When a Zn atom (bonded to 4 O; 3.32 Å from the defect) at an O vacancy with one H 4.0 Å away (charge -1; as H on metal; the missing O was bonded to 1 In, 1 Ga and 1 Zn; the metals nearest to the vacant site are Ga at 1.4 Å, In at 1.7 Å, Zn at 2.2 Å, Zn at 3.3 Å and In at 3.5 Å) in InGaZnO$_4$ (amorphous) is calculated with r2SCAN (remark: not checked against measurements; a learned potential made the glass; metals trap two of the electrons, and in HSE06 such forms are almost never as stable as charge +1; without the cell's charged background, about 0.2 eV higher per unit of positive charge; with the core hole its sign may differ), the initial-state Zn 1s core-level shift (CLS) from the mean Zn binding energy in the defect-free film is -0.38 eV and the Zn 1s binding energy shift in the initial-state approximation, relative to the same atom without the defect is 0.15 eV.

When hydrolysis of the Ge–Si bond in the SiGe cluster model GeH$_2$(SiH$_3$)-SiH$_3$ by H2O in aqueous solution (1 M etchant, no further explicit water, direct path not via an adduct) is calculated with LC-ωPBE-D3(BJ)/SMD//B3LYP-D4 (remark: this method missed its lab check; the change with temperature is unreliable; ωB97M-V's barriers for Ge and SiGe are far above those from measured etch rates), the common logarithm of the transition-state theory (TST) rate per bond per second in pure water at 80 °C is -22.2 and the common logarithm of the transition-state theory (TST) rate per bond per second in pure water at 160 °C is -16.4.

We ran r2SCAN+rVV10 on one He atom in amorphous phase of MgSiO$_3$ (guest stationary in the most stable position of one cell, its centre 2.64 Å from the nearest atom of the empty glass, nearest guest–host pair He–O at 2.67 Å) (remark: a learned potential made the glass) and found that its Bader charge on He is -0.02 e, its maximum displacement d$_{max}$ of any glass atom is 0.03 Å and its deformation energy of the glass is 0.00 eV.

We ran r2SCAN+rVV10//rev-vdW-DF2 on H elimination from adsorbed SiH$_3$Cl to adsorbed SiH$_2$Cl on Si-terminated PtSi(011) (lattice axes b < a < c) carrying 15.8 preadsorbed Si/nm² (A = 1.58 nm²) (remark: not checked against measurements; the surface itself rearranges; the layer rearranges into a lower form than its reference; an adsorbed state may be short-lived; the search may have missed a lower arrangement of the layer) and found that its reaction energy for separately adsorbed reactants and products is -1.17 eV.

We ran G0W0@ωB97X-D3(BJ)//ωB97X-D3(BJ) on gaseous SiClBr3 (name: tribromochlorosilane) and found that its binding energy of occupied level 7, counted from the highest, with levels of like energy grouped is 17.7 eV.

When N$_\text{O}$ in tetragonal perovskite TiPbO$_3$ (substituting at Wyckoff site 2c with 2 Ti around it at a mean 1.97 Å, best-case growth environment for doping, N at -1.03 eV and O at -2.69 eV versus their elemental reservoirs) is calculated with r2SCAN with HSE06 band edges (remark: an unsure finite-size correction; not checked against measurements), the defect formation energy at the valence band maximum (q = +5) is 1.03 eV.

When the reaction PH3(g) + CH3* → PH2* + CH4(g) (exchange with a surface group; the molecule's H atom bonds to the surface group's C atom, and the rest of the molecule stays on the surface) at a surface Ga atom on otherwise clean GaP(110) (a neighbouring P bears H, 1.25 nm² cell) is calculated with rev-vdW-DF2//r2SCAN+rVV10 (remark: not checked against measurements), the E$_a$ (from the adsorbed state) is 1.10 eV, the E$_{TS}$ relative to the separated reactants is 0.28 eV and the reverse barrier height measured from the adsorbed product state is 1.17 eV.

We ran r2SCAN+rVV10 on Pd_4/β-Si$_3$N$_4$(0001) (bare surface) (lowest-energy 3D or upright configuration) (remark: the surface is metastable, as it has a lower form) and found that its minimum intra-cluster Pd-Pd bond length is 2.53 Å, its shortest distance to a surface N atom is 2.04 Å, its cluster charge by Bader (QTAIM) partitioning is -0.06 e, its μ$_{spin}$(cluster), Hirshfeld is 1.5 μ_B and its cluster–substrate binding energy excluding the relaxation of the detached cluster (positive = bound) is 6.85 eV.

When an O atom (bonded to 4 Zn; 3.15 Å from the defect) at an O vacancy (charge +2; the missing O was bonded to 5 Zn; nearest metals Zn at 2.3 Å, Zn at 2.3 Å, Zn at 2.4 Å, Zn at 2.6 Å and Zn at 2.7 Å) in amorphous Ga-Zn oxide (Ga:Zn = 1:5) is calculated with r2SCAN (remark: such values missed their lab check; a learned potential made the glass; includes a lasting rearrangement of the glass), the NQCC C_Q for ¹⁷O is -2.80 MHz and the asymmetry parameter of the nuclear quadrupole interaction is 0.52.

We ran r2SCAN on In2O3 (Ia-3) with Mo on 1.56% of the In sites (4.8×10²⁰ cm⁻³) (periodic array of neutral dopants, site beside 6 O, at the undoped r2SCAN lattice, site symmetry -3) (remark: not checked against measurements; another form is close in energy, and other methods may prefer it) and found that its theoretical strain-induced band-gap shift (dopant lattice strain only) is 0.002 eV.

We ran r2SCAN on a Ga atom (with a share of the trapped electrons; neighbours O at 1.87, 2.02 and 2.03 Å; nearest metal Zn at 2.43 Å; 2.48 Å from the defect) at interstitial H (charge -1; as a hydroxyl; nearest metals Ga at 2.5 Å, Zn at 2.5 Å, Zn at 2.6 Å, Ga at 2.7 Å and In at 2.9 Å) in a-InGaZnO (In:Ga:Zn = 1:3:2) (remark: not checked against measurements; a learned potential made the glass; metals trap two of the electrons, and in HSE06 such forms are almost never as stable as charge +1; includes a lasting rearrangement of the glass; without the cell's charged background, about 0.2 eV higher per unit of positive charge; with the core hole its sign may differ) and found that its initial-state Ga 1s core-level shift (CLS) from the mean Ga binding energy in the defect-free film is -0.02 eV and its Ga 1s binding energy shift in the initial-state approximation, relative to the same atom without the defect is -0.24 eV.

We ran r2SCAN+rVV10 on r2SCAN geometries on an Nb atom inserted into amorphous Si$_3$N$_4$ (charge state +3, E$_F$ at midgap, averaged over the lowest-energy site of each cell) (remark: not checked against measurements; a learned potential made the glass; the guest binds to a flaw of the glass in some cells) and found that its dissolution energy relative to bulk Nb is 2.99 eV and its E$_{sol}$ (ref. free Nb atom) is -3.77 eV.

We ran HISS on N replacing O near the interface of an amorphous Al$_2$O$_3$ layer on amorphous InGaZnO$_4$ (site in the amorphous InGaZnO$_4$ film, 0.6 Å off interface 2, bonds to 1 aluminum, 1 gallium and 1 indium) (remark: one site in one model; the glass itself may hold the carrier; not converged with the cell's size; the same calculation in HSE06 missed its lab check) and found that its trap energy E$_T$ − E$_V$ for the +1/0 transition, with respect to the a-InGaZnO$_4$ valence band is 2.57 eV.

We ran r2SCAN on Sn-doped cubic BN (F-43m) with 1.56% of the B sites substituted (1.3×10²¹ cm⁻³) (periodic dopants in the neutral charge state, lattice vectors of the r2SCAN-relaxed undoped host, spin-orbit effects omitted) (remark: the same calculation in HSE06 missed its lab check) and found that its theoretical doping-induced band gap change between the host-like band edges is -0.089 eV.

When Sb-substituted NiAl(100) (Al-terminated, one Al → Sb, site depth 5.7 Å) is calculated with BEEF-vdW on rescaled rev-vdW-DF2 geometries (remark: the same calculation in rev-vdW-DF2 missed its lab check on pure metals; the clean slab may be magnetic), the substitutional impurity formation energy (μ_Sb set by gaseous SbH$_3$ minus 3/2 H$_2$, μ_Al by bulk solid Al) is 0.85 eV.

When La$_\text{Hf}$–Al$_\text{Hf}$ in ordered Hf$_{0.5}$Zr$_{0.5}$O$_2$ [Pc] (polar orthorhombic, layer-by-layer Hf/Zr ordering on (001), defect charge -2) is calculated with r2SCAN, the O Bader charge (one atom, 1.2 Å from the defect center) is -1.43 e, the O Bader charge (one atom, 1.8 Å from the defect center) is -1.45 e, the O Bader charge (one atom, 2.3 Å from the defect center) is -1.44 e, the O Bader charge (one atom, 2.7 Å from the defect center) is -1.33 e, the O Bader charge (one atom, 2.8 Å from the defect center) is -1.31 e and the average net Bader charge of 2 oxygen atoms at a distance of 2.9 Å from the defect centre is -1.36 e.